compound & symmetry & case & theory & result \\
\hline
ordered AlP$_{0.75}$As$_{0.25}$ & No. 6 & neutral $\mathrm{Al_{P}}$ center (site 1 of 3), 32-site supercell & DFT (r2SCAN) & net spin moment of the cell 1.999 μB; largest spin moment on one atom 0.182 μB \\
SnGeSiN4 & P21/m & Ce substituting for Sn, 1 in 4 & DFT (PBE) & substitution energy -2.65 eV \\